Calculated properties

Formula	Case	Functional	Remark	Average adsorption energy per adsorbate at a coverage of 3.7 nm⁻² (negative if bound) [eV]	Average adsorption energy per adsorbate at a coverage of 4.3 nm⁻² (negative if bound) [eV]
an adlayer of vtms on Al/Cu-terminated θ-CuAl2(101)	1.88 nm² cell, vtms: vinyltrimethylsilane, SiC5H12	optB88-vdW//rev-vdW-DF2	not checked against measurements; the surface itself rearranges; a forced packing, past saturation	-0.47	-0.03